DFT results

Formula & Symmetry & Case & observed & Method & Computed band gap E_g [eV] \\
\hline
zinc blende aluminum nitride & - & under uniaxial strain of -1% in the [110] direction & unstrained AlN (zincblende, F-43m): band gap = 5.34 eV & GW (G0W0@HSE06) & 5.29 \\
KGaTe2 & #122 & - & - & r2SCAN+D3(BJ) & 1.82 \\